Computed values

Within ωB97M-V//r2SCAN+rVV10, the reaction AlCH3(g) + H* → AlH(CH3)* (insertion in a surface bond) at a surface C atom on 4H-SiC(000-1):H (0.98 nm² surface cell) (remark: not checked against measurements) is found to have an activation energy from the adsorbed state of 2.09 eV, a TS energy vs. separated reactants of 1.80 eV, an activation energy of the reverse reaction of 3.49 eV and an overall reaction barrier, maximum energy rise from any state to a subsequent state of 2.09 eV.

Within LDA + Kubo-Greenwood on PBEsol geometries, randomly placed Sc atoms on Al sites in Al3Sc in Pm-3m (2.9 per 100 lattice sites, or 4% of the Al sites, atoms at rest, averaged over directions) (remark: not checked against measurements) is found to have a residual resistivity ρ0 of 41.2 μΩ cm and a residual resistivity per unit defect concentration of 14 μΩ cm per % of sites.

Within r2SCAN ΔSCF, Ta at an interstitial site (Ta_i) in sapphire (aluminum oxide) (charge +3, atom: O with 2 Al at 1.80 to 1.82 Å and 1 Ta at 1.90 Å, 1.9 Å from the defect) (remark: such values missed their lab check) is found to have a change in oxygen 1s binding energy from its perfect-crystal value of 0.91 eV, an initial-state term of ΔEB(O 1s) (defective minus perfect crystal) of 1.39 eV and a final-state relaxation contribution to the O 1s BE shift from the perfect-lattice value of -0.48 eV.

the gas-phase dissociation SiF2(OEt)⁻ → SiF2⁻ + OEt was studied in ωB97M-V//ωB97X-D3(BJ) (remark: not checked against measurements; a structure keeps a stray imaginary mode), where its reaction energy for dissociation at 0 K equals 4.58 eV.